DFT results

AgMn4Se8Zn (space group F-43m); Boltzmann equation in r2SCAN; mean width of the phonons, as a share of their frequency, in r2SCAN at 300 K 2.2 %
CuLa4LiO8 (space group Cmmm), (110) slab; DFT (r2SCAN); ionization potential 3.52 eV
Mo2Ti2V (space group R-3m); DFT (r2SCAN); shear modulus 49 GPa; Young's modulus 134 GPa
AgAsIn2Se2 (space group I-4m2); r2SCAN+rVV10; volume 27.8 Å³/atom
FeGa2Zr6 (space group P-62m); DFT-PBEsol; mean linear thermal expansion at 300 K in the full quasi-harmonic approximation by PBEsol 9.5 10⁻⁶/K; share of the positive part of the expansion at 300 K that modes with a negative Grüneisen parameter cancel, by PBEsol 1 %
Mo5Ge3 (space group I4/mcm), (101) surface; DFT-PBEsol; surface energy 2.02 J/m2
AgAs2In3Te2 (space group P-4m2); r2SCAN+rVV10; magnetic moment 0.00 μB/atom
CuMg3O4 (space group I4/mmm); DFT (r2SCAN); formation energy -2.38 eV/atom
CuPt-ordered GaAs0.5P0.5; AMSET without the carriers' screening of phonons (r2SCAN's bands fitted to HSE06's, with spin-orbit coupling); share of polar phonons in the pure crystal's scattering of holes at 600 K 86 %; ratio of the best axis's peak power factor with holes at 600 K by AMSET to the worst axis's at that doping 1.3; peak power factor with holes at 600 K by AMSET along the best axis 34.5 μW/(cm K²); conductivity with 10¹⁹ holes per cm³ at 600 K by AMSET 108 S/cm; mobility with 10¹⁹ holes per cm³ at 600 K by AMSET 67 cm²/(V s)
In5As3Se3 (space group Pmm2); r2SCAN+rVV10; formation energy -0.49 eV/atom
La3AgSnS7 (space group P63); r2SCAN+rVV10; magnetic moment 0.00 μB/atom
BiRhSr (space group Pnma); r2SCAN+rVV10, with independent particles; film's extinction coefficient k at 365 nm 1.71; film's refractive index n at 365 nm 2.59
Ba4ZrO6 (space group R-3c), temperature: 300; hybrid DFT (HSE06); lattice thermal conductivity in its best direction at 300 K by the Boltzmann equation in HSE06 2.38 W/(m K); mean lattice thermal conductivity with one isotope of each element at 300 K by the Boltzmann equation in HSE06 1.79 W/(m K); share of the heat-carrying phonons' scattering that is by four-phonon collisions at 300 K by the Boltzmann equation in HSE06 12.3 %; free path beyond which half of the heat is carried at 300 K by the Boltzmann equation in HSE06 6.9 nm; lattice thermal conductivity along a at 300 K by the Boltzmann equation in HSE06 1.49 W/(m K); lattice thermal conductivity along b at 300 K by the Boltzmann equation in HSE06 1.49 W/(m K)
O3PRb (space group Pnma); r2SCAN+rVV10; density 3.20 g/cm³; energy above competing phases 19 meV/atom; cohesive energy 5.04 eV/atom
LaMg6Sn2 (space group P4/mmm), (113) slab; DFT (r2SCAN); work function 3.72 eV
Li2MnNiO8P2 (space group P2_1/m); hybrid DFT (HSE06); strength of the strongest infrared line in HSE06 1622 km/mol per formula unit; strength per volume of all the infrared lines in HSE06 59.49 km/mol per Å³; share of the strongest infrared line in the strength of all, in HSE06 19 %; highest vibration at Γ, without the longitudinal shift, in HSE06 1155 cm⁻¹
BaN8Si6 (space group Imm2); Boltzmann equation in the hybrid HSE06; share of the lattice thermal conductivity that is tunnelling between modes at 300 K by the Boltzmann equation in HSE06 1.51 %; mean width of the phonons, as a share of their frequency, at 300 K by the Boltzmann equation in HSE06 0.53 %; mean lattice thermal conductivity in HSE06 at 300 K 21.0 W/(m K)
BHf3N2 (space group Cmcm); DFT (r2SCAN); shear modulus 163.4 GPa; Young's modulus 403 GPa
PbSc2Te4 (space group C2/m); DFT (r2SCAN); density 5.75 g/cm³; cohesive energy 4.00 eV/atom
SrNiSn (space group P21/c); r2SCAN, from the Fermi surface; mean plasma frequency 2.16 eV
CdIn5Mg2 (space group Pbam); r2SCAN with the coupling to phonons; Sommerfeld coefficient γ in r2SCAN, with any correction for spin-orbit coupling 12.03 mJ/(mol K²)
Mg2NSc6 (space group Fm-3m); r2SCAN, from the Fermi surface; mean plasma frequency 1.81 eV
ilmenite-type GeO3Zn; hybrid DFT (HSE06); calculated band gap 4.14 eV
delafossite CuO2Sc (space group R-3m), (01-12) slab; r2SCAN+U; ionization potential 5.20 eV